| Crystal | Symmetry | Theory | Result | observed |
|---|---|---|---|---|
| MgPd$_{3}$HgIn | P4/nmm | r2SCAN | V/N 16.9 A^3/atom | - |
| lutetium chloride | R$\bar{3}$ | PBE | ΔE$_{f}$ -2.29 eV/atom | LuCl3 (C2/m): formation enthalpy = -2.471 eV/atom (298 K) |
| monoclinic lutetium oxide | C2/m | r2SCAN | magnetization M 0.00 μB/atom | - |
| ZnBeS$_{2}$ | P3m1 | vdW-DF3-opt2, at 0 K, by one route | spontaneous polarization 74.4 μC cm⁻² | - |
| RuSi4P4 | P1 | r²SCAN with spin-orbit coupling | VB-edge spin splitting Δ$_{v}$ from r2SCAN 0.000 meV; r2SCAN-calculated Rashba SOC parameter α of the VB edge 0.06 eV Å; fraction of the valence-band-edge spin texture along a single axis (r2SCAN) 97 %; overall single-axis fraction of the VBM spin texture (r2SCAN) 97 %; spin splitting at the bottom of the conduction band with the r2SCAN meta-GGA 12 meV | - |
| Zr$_{4}$Rh$_{5}$Sn$_{4}$ | P$\bar{4}$3m | r2SCAN | ΔE$_{f}$ -0.83 eV/atom | - |
| KAlSiO4 | P31c | PBE | magnetization M 0.00 μB/atom | - |
| LiTaOF$_{4}$ | C2/c | r²SCAN+rVV10 | G-modulus 27 GPa; elastic modulus (E) 68 GPa | - |
| Cs$_{2}$KOsO$_{6}$ | C2/m | r2SCAN | ΔE$_{f}$ -1.46 eV/atom | - |
| Ir$_{2}$FeGa | Fm$\bar{3}$m | PBE | V/N 13.9 A^3/atom | - |
| RbKO$_{2}$ | Imm2 | r2SCAN | V/N 20.6 A^3/atom | - |
| CoRu2O6 | P-31m | r²SCAN+U | magnetization M 0.33 μB/atom | - |
| zinc blende copper(I) bromide | - | AFQMC on cohesion (with the RPA's size correction) | auxiliary-field QMC cohesive energy E$_{coh}$ 2.99 eV/atom; relative correlation contribution to the cohesive energy 42 % | cohesive energy = 132.8 kcal/mol |
| LuBiO3 | Pnma | r2SCAN | V/N 14.4 A^3/atom | - |
| Dy$_{5}$Tl$_{4}$ | Cmce | PBE | ΔE$_{f}$ -0.32 eV/atom | - |
| As$_{2}$Te$_{6}$Cl$_{4}$ | C2 | r²SCAN+D4 | calculated E$_{gap}$ 1.22 eV | - |